Calculated properties

crystal & symmetry & system & theory & mean electron effective mass [electron masses] \\
\hline
Cd3PbSe2S2 & No. 8 & - & N12 & 0.34 \\
Hg4N2ICl & No. 194 & - & DFT-LDA & 0.25 \\
GeBi2S4 & No. 166 & two-dimensional structure, 1-layer & r²SCAN & 0.17 \\
ZnMgC2N4 & No. 24 & - & GGA-PBEsol & 0.80 \\